DFT results

With HSE06, we obtain for an InBiO₄(010) slab [Cmmm] (10.6 Å thick) (remark: doubtful: it includes the strain energy of another functional's geometry) a surface formation energy of 0.55 J/m2.
With BEEF-vdW, we obtain for neutral antisite Sn on the Mg sublattice (Sn(Mg)) in Mg₂YSnN [P4/mmm] (30-atom host supercell) a density of states N(E) averaged over approximately E_F ± 0.4 eV of 0.142 states/eV per atom.
With DSH, we obtain for As₂OS₂ [C2/m] a calculated bandgap of 2.27 eV.
Calculations on the (10-11) surface of Pt2Au3 [R-3m] (7.3 Å film) with r²SCAN yield a surface formation energy of 1.36 J/m2.